Simulation summary

- Y3GaTe2 (space group No. 71): r2SCAN+rVV10 theoretical density 5.84 g/cm³, E_hull (compound itself excluded from the hull) 19 meV per atom, cohesive energy of the solid 4.85 eV/atom, electronic DOS g(EF) 0.25 per eV per atom
- Ni3AlO6 (space group No. 164): DFT-r2SCAN K0 173 GPa
- Ag2MgSiTe4 (space group I-4): r2SCAN+rVV10 theoretical density 5.26 g/cm³, E_hull (compound itself excluded from the hull) 18 meV per atom, cohesive energy of the solid 3.18 eV/atom
- AgTi8O12(SO4)7 (space group P1): DFT-HSE06 calculated bandgap energy 2.57 eV
- LiScSi2O6 (space group C2/c): an optimally tuned hybrid calculated bandgap energy 8.97 eV
- Ta5Se2 (space group I4/mmm): r2SCAN+rVV10 interlayer sliding barrier 8.02 meV Å⁻², sliding barrier ΔE_slide (larger value if there are two inequivalent gaps) 8.02 meV Å⁻²
- infinite-layer SrCuO2 (space group P4/mmm): r2SCAN+U max. atomic moment 0.54 μ_B, saturation magnetization 0.00 T
- DyAl3 (space group Pm-3m): DFT-r2SCAN mean atomic volume 18.9 Å³ per atom
- Zr2Al4C5 (space group No. 166), (0001)-oriented surface: DFT-r2SCAN surface energy σ 1.19 J m⁻²
- NbW (space group Cmmm), (112) surface: r2SCAN+rVV10 work function 4.29 eV
- RuZn16Sn15As24N8 (space group No. 1), (001)-oriented surface: DFT-r2SCAN surface energy σ 0.72 J m⁻²
- AlGeO2 (space group R-3m), (01-18) surface: DFT-r2SCAN surface energy σ 0.81 J m⁻²